Computed values

Q: What does hybrid DFT (HSE06) give for a native N interstitial (N_i) in BN (space group F-43m, cubic) (charge 0, spin 1/2, about D2 symmetry, nucleus: B with 4 N at 1.54 to 1.58 Å, 2.5 Å from the atom with the most spin, mean of 4 alike) (remark: in a test radical the isotropic part was over 25% off the all-electron value)?
A: The ¹¹B Fermi contact term A_iso is 0.54 MHz and the A_dip(¹¹B) (A∥ = A_iso + 2A_dip) is 0.92 MHz.